Simulation summary

Q: What does PBEsol on rescaled r2SCAN geometries give for Pᵢ in TiAlN₂ in #141 (most stable site, P taken from PH3 with release of H2) (remark: not checked against measurements; the small cell strains the interstitial, raising its energy)?
A: The solution energy E_sol excluding zero-point energy is 7.35 eV and the energy of solution corrected for zero-point vibrations using r2SCAN frequencies is 7.21 eV.

Q: What does optB86b-vdW on r2SCAN geometries give for Ga on Pt's site in PtAl2 in Fm-3m (rich limits set by the pure elements or spontaneous vacancies, ignoring other compounds) (remark: not checked against measurements)?
A: The solution energy of Ga under Pt-rich conditions, relative to bulk Ga is 2.18 eV and the solution energy of Ga under Al-rich conditions, relative to bulk Ga is -0.47 eV.

Q: What does optB86b-vdW on r2SCAN geometries give for Ir_N in Ti₂AlN in #194 (remark: not checked against measurements)?
A: The E_sol(Ir) vs. bulk Ir and N₂ is 7.67 eV.

Task: estimate the r2SCAN+rVV10 on r2SCAN geometries result for Ru_i in amorphous Sc₂O₃ (charge -1, Fermi level at mid-gap, mean over cells' lowest sites) (remark: not checked against measurements; a learned potential made the glass).
Answer: E_sol vs. bulk Ru 4.56 eV and solution energy relative to a free ruthenium atom -2.11 eV

Q: What does r2SCAN on r2SCAN+rVV10 geometries give for one Ne atom in amorphous Ta2O5 (at one cell's lowest site, centred 2.6 Å from the nearest atom of the undisturbed glass, closest contact Ne to O 2.66 Å) (remark: not checked against measurements; a learned potential made the glass)?
A: The solution energy (relative to the free gas, negative if bound) is 0.01 eV.